{"formula": "amorphous Al2O3 with 7.2×10¹⁴ OH/cm²", "case": "reaction O-H* + Hf(OtBu)4 → O-Hf(OtBu)3* + tBuOH (Hf(OtBu)4 = tetrakis(tert-butoxo)hafnium), 10 Pa gas pressure, 2.22 nm² cell", "xc": "transition-state theory on rev-vdW-DF2//r²SCAN+rVV10", "remark": "this method missed its lab check on sticking probabilities; an approximate top, which may be no true saddle; one patch of a glass that a learned potential made; other bonds change too; the slab has a lower form", "common logarithm of the rate coefficient for the reverse process (per second) at 250 °C": 10.5, "log10 γ (γ = reaction probability per collision) at 250 °C": -0.1}
{"formula": "bare Ru(0001)", "case": "reaction MoO2Cl2 → MoO2Cl* + Cl* at a full inhibitor layer of butylphosphonic acid (bound by BuPO3H2 → PC4H10O3* + ½ H2; 5.7 per nm²), 1.57 nm² cell, gas at 10 Pa", "xc": "transition-state theory on optB88-vdW//r²SCAN+rVV10", "remark": "not checked against measurements; an inhibitor lifts off the surface, over an unknown barrier; includes a rearrangement of the surface; the inhibitors move aside, over an unknown barrier; the reference layer relaxed to a lower form; the top may be a constrained point on the way into the layer; with estimated vibrations", "common logarithm of the rate coefficient for the reverse process (per second) at 400 °C": 11.8}